Simulation summary

Q: What does r²SCAN give for a Ga atom (with a share of the trapped electrons; neighbours O at 1.86, 1.88 and 1.90 Å; nearest metal In at 2.50 Å; 2.56 Å from the defect) at interstitial H (charge -1; as a hydroxyl; nearest metals Ga at 2.3 Å, Ga at 2.4 Å, Ga at 2.6 Å, Ga at 3.0 Å and In at 3.3 Å) in amorphous indium-gallium oxide (1:2 In:Ga) (remark: a learned potential made the glass; metals trap two of the electrons, and in HSE06 such forms are almost never as stable as charge +1)?
A: The excess s-electron population in the atomic sphere over that of the same atom in the absence of the defect is 0.12.

Q: What does r²SCAN give for a Ga atom (with a share of the trapped electrons; neighbours O at 1.93, 1.93, 2.00 and 2.27 Å; nearest metal Ga at 2.56 Å; 1.59 Å from the defect) at an O vacancy (charge 0; the missing O was bonded to 1 In, 2 Ga and 1 Zn; nearest metals Ga at 1.6 Å, Ga at 1.6 Å, In at 2.2 Å, Zn at 2.4 Å and In at 3.7 Å) in non-crystalline In–Ga–Zn oxide with [In]:[Ga]:[Zn] = 2:1:1 (remark: a learned potential made the glass)?
A: The excess s-electron population in the atomic sphere over that of the same atom in the absence of the defect is 0.07.

Q: What does r²SCAN give for an In atom (with a share of the trapped electrons; neighbours O at 2.12, 2.16 and 2.25 Å; nearest metal Zn at 2.80 Å; 1.58 Å from the defect) at an O vacancy with one H 2.2 Å away (charge -1; as H on metal; the missing O was bonded to 2 In and 1 Zn; the metals nearest to the vacant site are In at 1.6 Å, Zn at 1.7 Å, In at 2.4 Å, Ga at 3.3 Å and In at 3.5 Å) in amorphous In-Ga-Zn oxide (In:Ga:Zn = 3:1:1) (remark: a learned potential made the glass; it may ionize in a larger cell; metals trap two of the electrons, and in HSE06 such forms are almost never as stable as charge +1)?
A: The excess s-electron population in the atomic sphere over that of the same atom in the absence of the defect is 0.20.

Q: What does r²SCAN give for a Ga atom (with a share of the trapped electrons; neighbours O at 1.87, 1.87 and 1.88 Å; nearest metal Ga at 2.44 Å; 1.56 Å from the defect) at an O vacancy (charge 0; the missing O was bonded to 2 Ga and 1 Zn; nearest metals Ga at 1.6 Å, Ga at 1.7 Å, Zn at 2.7 Å, Ga at 3.4 Å and Zn at 3.5 Å) in non-crystalline In–Ga–Zn oxide with [In]:[Ga]:[Zn] = 2:3:1 (remark: a learned potential made the glass)?
A: The excess s-electron population in the atomic sphere over that of the same atom in the absence of the defect is 0.07.

Task: estimate the r²SCAN result for an In atom (with a share of the trapped electrons; neighbours O at 2.11, 2.25, 2.40 and 2.42 Å; nearest metal Ga at 2.63 Å; 1.39 Å from the defect) at an O vacancy with one H 3.9 Å away (charge -1; as H on metal; the missing O was bonded to 1 In and 2 Ga; the metals nearest to the vacant site are In at 1.4 Å, Ga at 1.7 Å, Zn at 2.2 Å, Ga at 2.8 Å and Zn at 3.6 Å) in non-crystalline In–Ga–Zn oxide with [In]:[Ga]:[Zn] = 1:2:1 (remark: a learned potential made the glass; metals trap two of the electrons, and in HSE06 such forms are almost never as stable as charge +1).
Answer: excess s-electron population in the atomic sphere over that of the same atom in the absence of the defect 0.21

Q: What does r²SCAN give for an In atom (with a share of the trapped electrons; neighbours O at 2.20, 2.22, 2.23 and 2.25 Å; nearest metal In at 2.91 Å; 1.82 Å from the defect) at an O vacancy with one H 2.5 Å away (charge -1; as H on metal; the missing O was bonded to 2 In, 1 Ga and 1 Zn; the metals nearest to the vacant site are In at 1.8 Å, In at 1.9 Å, In at 2.7 Å, In at 3.3 Å and Ga at 3.6 Å) in non-crystalline In–Ga–Zn oxide with [In]:[Ga]:[Zn] = 5:1:3 (remark: a learned potential made the glass; it may ionize in a larger cell; metals trap two of the electrons, and in HSE06 such forms are almost never as stable as charge +1)?
A: The excess s-electron population in the atomic sphere over that of the same atom in the absence of the defect is 0.11.

Q: What does r²SCAN give for a Zn atom (with a share of the trapped electrons; neighbours O at 2.01, 2.02, 2.10 and 2.45 Å; nearest metal Zn at 2.61 Å; 1.61 Å from the defect) at an O vacancy (charge 0; the missing O was bonded to 4 Zn; nearest metals Zn at 1.5 Å, Zn at 1.6 Å, Zn at 1.9 Å, Zn at 2.2 Å and Zn at 3.1 Å) in amorphous gallium-zinc oxide (1:2 Ga:Zn) (remark: a learned potential made the glass)?
A: The excess s-electron population in the atomic sphere over that of the same atom in the absence of the defect is 0.06.

Task: estimate the r²SCAN result for a Ga atom (with a share of the trapped electrons; neighbours O at 1.90, 1.92 and 1.92 Å; nearest metal Ga at 2.60 Å; 2.77 Å from the defect) at an O vacancy holding one H (charge -1; as H on metal; the missing O was bonded to 1 In and 2 Ga; nearest metals Ga at 1.8 Å, Ga at 2.0 Å, In at 2.4 Å, Ga at 2.8 Å and In at 3.1 Å) in amorphous indium-gallium oxide (2:1 In:Ga) (remark: a learned potential made the glass; it may ionize in a larger cell; metals trap two of the electrons, and in HSE06 such forms are almost never as stable as charge +1).
Answer: excess s-electron population in the atomic sphere over that of the same atom in the absence of the defect 0.15

Task: estimate the r²SCAN result for an In atom (with a share of the trapped electrons; neighbours O at 2.16, 2.18, 2.27 and 2.38 Å; nearest metal Zn at 2.67 Å; 1.72 Å from the defect) at an O vacancy with one H 2.6 Å away (charge -1; as H on metal; the missing O was bonded to 2 In and 1 Zn; the metals nearest to the vacant site are Zn at 1.7 Å, In at 1.7 Å, In at 1.9 Å, In at 3.2 Å and Zn at 3.7 Å) in amorphous In-Zn oxide (In:Zn = 1:2) (remark: a learned potential made the glass; metals trap two of the electrons, and in HSE06 such forms are almost never as stable as charge +1).
Answer: excess s-electron population in the atomic sphere over that of the same atom in the absence of the defect 0.10

Q: What does r²SCAN give for a Ga atom (with a share of the trapped electrons; neighbours O at 1.89, 1.94 and 1.95 Å; nearest metal In at 2.62 Å; 2.57 Å from the defect) at interstitial H (charge -1; as a hydroxyl; nearest metals In at 2.5 Å, Ga at 2.6 Å, Ga at 2.6 Å, In at 3.0 Å and Ga at 3.2 Å) in amorphous indium-gallium oxide (1:5 In:Ga) (remark: a learned potential made the glass; metals trap two of the electrons, and in HSE06 such forms are almost never as stable as charge +1)?
A: The excess s-electron population in the atomic sphere over that of the same atom in the absence of the defect is 0.14.

Task: estimate the r²SCAN result for an In atom (with a share of the trapped electrons; neighbours O at 2.10, 2.18, 2.21 and 2.39 Å; nearest metal In at 2.92 Å; 1.88 Å from the defect) at an O vacancy (charge 0; the missing O was bonded to 4 In; nearest metals In at 1.9 Å, In at 2.2 Å, In at 2.3 Å, In at 2.7 Å and In at 3.9 Å) in non-crystalline In–Ga–Zn oxide with [In]:[Ga]:[Zn] = 4:1:1 (remark: a learned potential made the glass).
Answer: excess s-electron population in the atomic sphere over that of the same atom in the absence of the defect 0.10

Task: estimate the r²SCAN result for a Ga atom (with a share of the trapped electrons; neighbours O at 1.88, 1.89 and 1.95 Å; nearest metal Ga at 2.41 Å; 2.83 Å from the defect) at interstitial H (charge -1; as a hydroxyl; nearest metals Ga at 2.4 Å, Ga at 2.6 Å, Ga at 2.8 Å, Ga at 2.8 Å and Ga at 2.9 Å) in a-Ga2O3 (remark: a learned potential made the glass; metals trap two of the electrons).
Answer: excess s-electron population in the atomic sphere over that of the same atom in the absence of the defect 0.11

Task: estimate the r²SCAN result for a Zn atom (with a share of the trapped electrons; neighbours O at 1.90 and 2.11 Å; H at 1.60 Å; nearest metal Zn at 2.88 Å; 1.6 Å from the defect) at an O vacancy with one H 2.3 Å away (charge -1; as H on metal; the missing O was bonded to 1 In and 4 Zn; the metals nearest to the vacant site are Zn at 1.5 Å, Zn at 1.7 Å, Zn at 2.0 Å, Zn at 2.4 Å and In at 2.4 Å) in amorphous In-Zn oxide (In:Zn = 1:5) (remark: a learned potential made the glass; it may ionize in a larger cell; metals trap two of the electrons, and in HSE06 such forms are almost never as stable as charge +1).
Answer: excess s-electron population in the atomic sphere over that of the same atom in the absence of the defect 0.05

Q: What does r²SCAN give for a Zn atom (with a share of the trapped electrons; neighbours O at 1.96 and 2.06 Å; H at 2.23 Å; nearest metal Ga at 2.41 Å; 1.56 Å from the defect) at an O vacancy holding one H (charge -1; as H on metal; the missing O was bonded to 2 Ga and 1 Zn; nearest metals Zn at 1.6 Å, Ga at 1.7 Å, Ga at 1.9 Å, Ga at 3.2 Å and Ga at 3.2 Å) in non-crystalline In–Ga–Zn oxide with [In]:[Ga]:[Zn] = 1:4:1 (remark: a learned potential made the glass; metals trap two of the electrons, and in HSE06 such forms are almost never as stable as charge +1)?
A: The excess s-electron population in the atomic sphere over that of the same atom in the absence of the defect is 0.12.

Q: What does r²SCAN give for an In atom (with a share of the trapped electrons; neighbours O at 2.10, 2.15 and 2.28 Å; H at 1.95 Å; nearest metal In at 2.89 Å; 1.83 Å from the defect) at an O vacancy with one H 3.3 Å away (charge -1; as H on metal; the missing O was bonded to 3 In and 1 Zn; the metals nearest to the vacant site are In at 1.8 Å, In at 1.9 Å, In at 2.0 Å, In at 3.4 Å and In at 3.5 Å) in amorphous indium-zinc oxide (2:1 In:Zn) (remark: a learned potential made the glass; metals trap two of the electrons, and in HSE06 such forms are almost never as stable as charge +1)?
A: The excess s-electron population in the atomic sphere over that of the same atom in the absence of the defect is 0.09.

Q: What does r²SCAN give for an In atom (with a share of the trapped electrons; neighbours O at 2.07, 2.13 and 2.13 Å; H at 2.34 Å; nearest metal In at 2.97 Å; 1.66 Å from the defect) at an O vacancy with one H 3.6 Å away (charge -1; as H on metal; the missing O was bonded to 3 In and 1 Zn; the metals nearest to the vacant site are In at 1.7 Å, In at 2.0 Å, In at 2.3 Å, In at 3.5 Å and In at 3.9 Å) in non-crystalline In–Ga–Zn oxide with [In]:[Ga]:[Zn] = 10:1:1 (remark: a learned potential made the glass; it may ionize in a larger cell; metals trap two of the electrons, and in HSE06 such forms are almost never as stable as charge +1)?
A: The excess s-electron population in the atomic sphere over that of the same atom in the absence of the defect is 0.06.

Q: What does r²SCAN give for a Zn atom (with a share of the trapped electrons; neighbours O at 2.05, 2.14 and 2.26 Å; nearest metal Zn at 2.42 Å; 4.21 Å from the defect) at an O vacancy holding one H (charge -1; as H on metal; the missing O was bonded to 1 Ga and 2 Zn; nearest metals Ga at 1.7 Å, Zn at 2.0 Å, Zn at 2.3 Å, Zn at 2.8 Å and Ga at 3.6 Å) in amorphous gallium-zinc oxide (1:1 Ga:Zn) (remark: a learned potential made the glass; it may ionize in a larger cell; metals trap two of the electrons)?
A: The excess s-electron population in the atomic sphere over that of the same atom in the absence of the defect is 0.14.

Q: What does r²SCAN give for an In atom (with a share of the trapped electrons; neighbours O at 2.13, 2.17, 2.19 and 2.45 Å; nearest metal Zn at 2.73 Å; 1.84 Å from the defect) at an O vacancy (charge 0; the missing O was bonded to 2 In and 2 Zn; nearest metals Zn at 1.7 Å, In at 1.8 Å, In at 2.1 Å, Zn at 2.3 Å and Zn at 3.0 Å) in amorphous indium-zinc oxide (1:1 In:Zn) (remark: a learned potential made the glass)?
A: The excess s-electron population in the atomic sphere over that of the same atom in the absence of the defect is 0.11.

Task: estimate the r²SCAN result for an In atom (with a share of the trapped electrons; neighbours O at 2.09, 2.13, 2.16 and 2.63 Å; nearest metal Zn at 2.65 Å; 3.57 Å from the defect) at interstitial H (charge -1; as a hydroxyl; nearest metals Zn at 2.3 Å, Zn at 2.4 Å, Zn at 2.5 Å, Zn at 2.5 Å and Zn at 2.5 Å) in amorphous indium-zinc oxide (1:3 In:Zn) (remark: a learned potential made the glass; it may ionize in a larger cell; metals trap two of the electrons, and in HSE06 such forms are almost never as stable as charge +1).
Answer: excess s-electron population in the atomic sphere over that of the same atom in the absence of the defect 0.15

Q: What does r²SCAN give for a Ga atom (with a share of the trapped electrons; neighbours O at 1.87, 1.87 and 1.89 Å; nearest metal Ga at 2.50 Å; 1.58 Å from the defect) at an O vacancy with one H 2.3 Å away (charge -1; as H on metal; the missing O was bonded to 2 Ga and 1 Zn; the metals nearest to the vacant site are Ga at 1.6 Å, Ga at 1.8 Å, Zn at 2.5 Å, Zn at 2.9 Å and Zn at 3.3 Å) in amorphous gallium-zinc oxide (1:5 Ga:Zn) (remark: a learned potential made the glass; metals trap two of the electrons, and in HSE06 such forms are almost never as stable as charge +1)?
A: The excess s-electron population in the atomic sphere over that of the same atom in the absence of the defect is 0.07.